Simulation summary

BaHfTe4 (space group C2/m) by r²SCAN+rVV10 -> density ρ 6.93 g cm⁻³, decomposition energy (negative if stable) 157 meV atom⁻¹, cohesive energy 4.20 eV atom⁻¹, DOS at E_F 0.39 per eV per atom
NaAlMo2O8 (space group C2/c) by hybrid DFT (HSE06) -> calculated band gap E_g 5.32 eV; vs observed: optical gap 4.5 eV (monoclinic, ceramic, diffuse reflectance)
NaHg2 (space group P6/mmm) by DFT (r2SCAN) -> phonon-limited electrical resistivity at 300 K in the lowest-resistivity direction 19.74 μΩ-cm, resistivity anisotropy ρ_max/ρ_min 1.25, ρ_ph(77 K) from Ziman's formula with r2SCAN 5.62 μΩ-cm, phonon-limited (1/ρ)(dρ/dT) at T = 300 K from r2SCAN 0.34 % per K, Drude relaxation time at 300 K (r2SCAN) 5.1 fs, ħω_p (r²SCAN) 6.49 eV
SnPO3F (space group P21/c) by an optimally tuned hybrid with spin-orbit coupling -> calculated band gap E_g 6.15 eV
PbLaO2Cl (space group I4mm) by hybrid DFT (HSE06) -> calculated minimum vertical gap between the valence and conduction bands 4.38 eV
NiTiS2 (space group P3m1) by DFT (LDA) -> E_f -1.20 eV atom⁻¹
KY2CuO4 (space group P-3m1) by hybrid DFT (HSE06) -> calculated band gap E_g 4.04 eV
Li2ZnSe2 (space group P2/m) by DFT (r2SCAN) -> electronic part of the relative permittivity (ε_el) 5.34, min. optical phonon freq. (Γ point) 52 cm⁻¹, highest optical phonon frequency for q → 0 including the nonanalytic term 406 cm⁻¹, combined spectral width of the hyperbolic regions 220 cm⁻¹
cadmium metagermanate perovskite by Boltzmann equation in r²SCAN -> directionally averaged lattice thermal conductivity κ_L at 300 K from the r2SCAN phonon BTE 7.01 W/(m·K)
ScTeCl (space group C2/m) by r²SCAN+rVV10 (remark: without LO-TO splitting) -> ω_max(Γ) 290 cm⁻¹
SrGeP2 (space group I-42d) by DFT (r2SCAN) -> atomic volume 24.3 Å³/atom
RbBrF2 (space group C2/m) by hybrid DFT (HSE06) -> calculated band gap E_g 5.03 eV
LiLa2SbO6 (space group C2/m) by DFT (r2SCAN) -> density ρ 6.57 g cm⁻³, cohesive energy 5.76 eV atom⁻¹
Na2Sb(AsF6)F6 (space group R-3) by r²SCAN, of the electrons alone, at long wavelengths -> refractive index n 1.364, birefringence Δn 0.003
Ba3Mg4Cd2As6 (space group P31m), temperature: 300, bands: hse06, carriers: electrons, doping: 19 by phonons at Γ and the response to a field (r²SCAN) -> AMSET input static dielectric constant ε_0 15.9, polar phonon effective energy ħω_eff 24 meV
NaNb3S6 (space group P-31m), wavelength: 555, thickness: 200 by r²SCAN, from the optical spectrum -> intraband plasma frequency 3.08 eV
MgScAlO4 (space group R3m) by DFT (r2SCAN) -> E_f -3.36 eV atom⁻¹
Ca4Cu3H12 (space group Im-3m) by DFT (PBEsol) -> atomic volume 9.3 Å³/atom
KNa2Ag2Cl5 (space group I4/mmm) by DFT (PBEsol) -> magnetic moment 0.00 μB/atom
Sr2ScAsO6 (space group R-3) by DFT (PBEsol) -> calculated minimum vertical gap between the valence and conduction bands 3.42 eV
MgAg7 (space group P-6m2) by DFT (r2SCAN) -> density ρ 9.31 g cm⁻³, decomposition energy (negative if stable) 10 meV atom⁻¹, cohesive energy 2.78 eV atom⁻¹, DOS at E_F 0.29 per eV per atom
thoreaulite (SnTa2O6), element: O by r²SCAN, with a core hole -> site-averaged oxygen 1s XPS binding energy calculated with a core hole 529.29 eV, span of 1s XPS binding energies over all oxygen sites 0.23 eV
CsPCl6 (space group R-3m) by DFT (LDA) -> inverse absorption coefficient α⁻¹ at 30.4 nm from time-dependent density functional theory 186.9 nm, inverse absorption coefficient α⁻¹ at 58.4 nm from time-dependent density functional theory 10.4 nm, reflectance at a wavelength of 30.4 nm from time-dependent density functional theory 0.41 %, reflectance at a wavelength of 58.4 nm from time-dependent density functional theory 10.6 %, attenuation length at λ = 30.4 nm normalized to its value at λ = 58.4 nm 18.0
Ru2Rh (space group Cmcm) by DFT (PBE) -> density ρ 12.20 g cm⁻³, decomposition energy (negative if stable) -4 meV atom⁻¹, cohesive energy 6.42 eV atom⁻¹, DOS at E_F 0.84 per eV per atom